According to MGGAC, Rb2GeClBr5 [I4mm] (+1.6% biaxial strain in the (001) plane) (remark: doubtful) has a directionally averaged hole effective mass (harmonic mean) of 1.486 m_0.

According to mBJ, Sc5AgSe8 [I-4] has a directionally averaged hole effective mass (harmonic mean) of 0.927 m_0.

At the PBEsol+D3(BJ)-ATM level, SrGeCl6 [Fm-3m] (remark: doubtful) shows a directionally averaged hole effective mass (harmonic mean) of 2.027 m_0.

According to r2SCAN+D3(BJ), Bi2S2Te [R3m, #160] has a directionally averaged hole effective mass (harmonic mean) of 0.681 m_0.

According to GGA-PBEsol, Cs2AgAuCl6 [I4/mmm] (+1.6% uniaxial strain along [001]) has a directionally averaged hole effective mass (harmonic mean) of 0.331 m_0, an energy difference ΔE with respect to the unstrained lattice of 0.495 meV atom⁻¹ and a longitudinal stress in uniaxial tension (+) or compression (−) of 0.438 GPa.

At the r²SCAN level, Ag2HgSiS4 [Pmn21] shows a directionally averaged hole effective mass (harmonic mean) of 0.867 m_0 and a 50th-percentile optical transition energy of 5.567 eV.

At the mTASK level, TlBa2SbO6 [R-3, #148] (remark: doubtful) shows a directionally averaged hole effective mass (harmonic mean) of 0.808 m_0.

According to GGA-PBEsol, RbNaZnSe2 [C2/c] (on the lattice of RbNaZnS2) has a directionally averaged hole effective mass (harmonic mean) of 0.559 m_0.

At the HSE12s level, ordered CaSrSi0.5Ge0.5 [P-4m2, #115] (remark: doubtful) shows a directionally averaged hole effective mass (harmonic mean) of 0.659 m_0.

According to mBEEF, Be4CsAs3 [P4/mmm, #123] (+1.5% uniaxial strain parallel to [001]) has a directionally averaged hole effective mass (harmonic mean) of 0.290 m_0, an energy difference ΔE with respect to the unstrained lattice of 0.885 meV atom⁻¹ and a longitudinal stress in uniaxial tension (+) or compression (−) of 1.045 GPa.

At the GGA-PBEsol level, Zr2Pt2GaBi [I-42d] (+2% biaxial strain in the (110) plane, other dimensions held) shows a directionally averaged hole effective mass (harmonic mean) of 0.442 m_0, an energy difference ΔE with respect to the unstrained lattice of 15.58 meV atom⁻¹ and a half-trace of the in-plane stress tensor (compression negative) of 5.669 GPa.

At the LDA level, ordered In0.5Al0.5S0.25Te0.75 [P3m1, #156] shows a directionally averaged hole effective mass (harmonic mean) of 0.183 m_0.

At the GGA-PBEsol level, ordered In0.75Al0.25P0.5As0.5 [Cm, #8] shows a directionally averaged hole effective mass (harmonic mean) of 0.134 m_0.

At the SCAN level, Zr3Pt2NiSi3 [Imm2] (on the lattice of Ti3Pt2NiSi3) shows a directionally averaged hole effective mass (harmonic mean) of 1.103 m_0.

At the GLLB-SC level, PbSnCaSrTe4 [P2/m, #10] (+3% uniaxial strain parallel to [010]) shows a directionally averaged hole effective mass (harmonic mean) of 0.379 m_0.

At the HSE level, TiSrO3 [Amm2, #38] (remark: doubtful) shows a directionally averaged hole effective mass (harmonic mean) of 1.103 m_0.

At the r2SCAN+SOC level, MgK2Br2Cl2 [I4/mmm, #139] (remark: doubtful) shows a directionally averaged hole effective mass (harmonic mean) of 1.493 m_0.

According to MS2, InHOSe [P21/m] (remark: doubtful) has a directionally averaged hole effective mass (harmonic mean) of 0.470 m_0.

At the r²SCAN level, Cu4Zn2SiGeS8 [C2] (+1% uniaxial strain along [010]) shows a directionally averaged hole effective mass (harmonic mean) of 0.700 m_0, an energy difference ΔE with respect to the unstrained lattice of 0.358 meV atom⁻¹ and a longitudinal stress in uniaxial tension (+) or compression (−) of 0.656 GPa.

According to GGA-PBEsol, stannite-type InMn2CuSe4 [I-42m, #121] (-1% uniaxial strain parallel to [110]) (remark: doubtful) has a directionally averaged hole effective mass (harmonic mean) of 2.530 m_0.

According to LDA, PbBaTe2 [P4/mmm, #123] (remark: doubtful) has a directionally averaged hole effective mass (harmonic mean) of 0.385 m_0.

At the GGA-PBEsol level, Bi3SbO2S4 [Cm, #8] shows a directionally averaged hole effective mass (harmonic mean) of 1.890 m_0.

At the GGA-PBEsol level, Zn2PbTl2S4 [C2/m, #12] (at the lattice parameters of Cs2PbZn2S4) shows a directionally averaged hole effective mass (harmonic mean) of 0.844 m_0.

At the r²SCAN level, ZnAl2O4 spinel [Fd-3m] (+1.2% biaxial strain in the (111) plane) shows a directionally averaged hole effective mass (harmonic mean) of 0.945 m_0, an energy difference ΔE with respect to the unstrained lattice of 3.682 meV atom⁻¹ and a half-trace of the in-plane stress tensor (compression negative) of 5.383 GPa.

According to LDA, C7H4Br2O [P21/m, #11] (+1.5% (010) biaxial strain) has a directionally averaged hole effective mass (harmonic mean) of 1.556 m_0.

At the r²SCAN level, NaKRbAs [P63mc, #186] shows a directionally averaged hole effective mass (harmonic mean) of 0.962 m_0 and a 50th-percentile optical transition energy of 3.037 eV.

According to GGA-PBEsol, WMoZrO8 [Cm, #8] (remark: doubtful) has a directionally averaged hole effective mass (harmonic mean) of 1.967 m_0.

According to MS-PBEl, Ni2PbF6 [P-31m, #162] has a directionally averaged hole effective mass (harmonic mean) of 2.237 m_0 and a max. atomic spin moment ms of 1.752 μ_B.

At the WC level, PtAgTlF6 [P312, #149] shows a directionally averaged hole effective mass (harmonic mean) of 3.303 m_0.

At the AK13 level, TiSn2S4Se2 [P3m1, #156] shows a directionally averaged hole effective mass (harmonic mean) of 0.647 m_0.

At the N12 level, C14H8Se2 [Pbca, #61] (pressurized to 1 GPa) shows a directionally averaged hole effective mass (harmonic mean) of 1.488 m_0.

According to WC, BiMn2Na3O6 [C2, #5] (remark: doubtful) has a directionally averaged hole effective mass (harmonic mean) of 1.998 m_0.